Formula	System	Method	Remark	Maxwell-averaged electron ionisation rate coefficient ⟨σv⟩ at Te = 2 eV [m³/s]	Maxwell-averaged electron ionisation rate coefficient ⟨σv⟩ at Te = 3 eV [m³/s]	Maxwell-averaged electron ionisation rate coefficient ⟨σv⟩ at Te = 5 eV [m³/s]	Maxwell-averaged electron ionisation rate coefficient ⟨σv⟩ at Te = 10 eV [m³/s]
gaseous Co(allyl)(CO)2	name: (allyl)dicarbonylcobalt	binary-encounter-Bethe (BEB) theory on Hartree-Fock orbitals with an ωB97M-V threshold	not checked against measurements; its ionization threshold is unsure; Hartree-Fock's electronic state may differ from DFT's	9.2e-16	4.5e-15	2.2e-14	1e-13
gaseous Sb(NH2)	name: amidoantimony	binary-encounter-Bethe (BEB) theory on Hartree-Fock orbitals with an ωB97M-V threshold	not checked against measurements; a ground state's spin is unsure	7.5e-16	4e-15	1.8e-14	7.1e-14
gaseous BMe3(NCMe)	name: (acetonitrile)trimethylboron	binary-encounter-Bethe (BEB) theory on Hartree-Fock orbitals with an ωB97M-V threshold	not checked against measurements	4.8e-16	3.7e-15	2.4e-14	1.2e-13
gaseous SiF3(SH)	name: trifluoro(sulfanyl)silane	binary-encounter-Bethe (BEB) theory on Hartree-Fock orbitals with an ωB97M-V threshold	not checked against measurements	8.4e-17	8.3e-16	6.6e-15	4.2e-14
gaseous HfBr(NMe2)2	name: bromobis(dimethylamido)hafnium	binary-encounter-Bethe (BEB) theory on Hartree-Fock orbitals with an ωB97M-V threshold	not checked against measurements; Hartree-Fock's electronic state may differ from DFT's	1.5e-15	8e-15	4e-14	1.8e-13
gaseous C2F5Cl	name: chloropentafluoroethane	binary-encounter-Bethe (BEB) theory on Hartree-Fock orbitals with an ωB97M-V threshold	not checked against measurements	4.3e-17	5.5e-16	5.3e-15	4e-14
gaseous HfHCl2	name: dichlorohydridohafnium	binary-encounter-Bethe (BEB) theory on Hartree-Fock orbitals with an ωB97M-V threshold	not checked against measurements; Hartree-Fock's electronic state may differ from DFT's	3.8e-16	2.7e-15	1.7e-14	8.3e-14
gaseous RhCp(CO)(NMe3)	name: carbonyl(cyclopentadienyl)(trimethylamine)rhodium	binary-encounter-Bethe (BEB) theory on Hartree-Fock orbitals with an ωB97M-V threshold	not checked against measurements; Hartree-Fock's electronic state may differ from DFT's	1.8e-15	9.2e-15	4.5e-14	2.1e-13
gaseous InMe(CF3)	name: methyl(trifluoromethyl)indium	binary-encounter-Bethe (BEB) theory on Hartree-Fock orbitals with an ωB97M-V threshold	not checked against measurements	3.6e-16	2.2e-15	1.2e-14	6.3e-14
gaseous Mg(CF3)2	name: bis(trifluoromethyl)magnesium	binary-encounter-Bethe (BEB) theory on Hartree-Fock orbitals with an ωB97M-V threshold	not checked against measurements	6.9e-17	6.9e-16	6e-15	4.4e-14
gaseous PH2(SiMe3)	name: (trimethylsilyl)phosphine	binary-encounter-Bethe (BEB) theory on Hartree-Fock orbitals with an ωB97M-V threshold	not checked against measurements	4.6e-16	3.6e-15	2.3e-14	1.2e-13
gaseous Co(CO)	name: carbonylcobalt	binary-encounter-Bethe (BEB) theory on Hartree-Fock orbitals with an ωB97M-V threshold	not checked against measurements; Hartree-Fock's electronic state may differ from DFT's; spin-contaminated	8.5e-16	3.7e-15	1.4e-14	5e-14
gaseous Ru(CO)3(py)	name: tricarbonyl(pyridine)ruthenium	binary-encounter-Bethe (BEB) theory on Hartree-Fock orbitals with an ωB97M-V threshold	not checked against measurements; Hartree-Fock's electronic state may differ from DFT's	1.1e-15	6.6e-15	3.5e-14	1.7e-13
gaseous YBr	name: yttrium monobromide	binary-encounter-Bethe (BEB) theory on Hartree-Fock orbitals with an ωB97M-V threshold	not checked against measurements; Hartree-Fock's electronic state may differ from DFT's	2.4e-15	1e-14	3.7e-14	1.2e-13
gaseous IrH(PF3)4	name: hydridotetrakis(trifluorophosphine)iridium	binary-encounter-Bethe (BEB) theory on Hartree-Fock orbitals with an ωB97M-V threshold	not checked against measurements; Hartree-Fock's electronic state may differ from DFT's	3.2e-16	2.4e-15	1.7e-14	1.1e-13
gaseous CI4	name: tetraiodomethane	binary-encounter-Bethe (BEB) theory on Hartree-Fock orbitals with an ωB97M-V threshold	not checked against measurements	1.4e-15	9.4e-15	5e-14	2.1e-13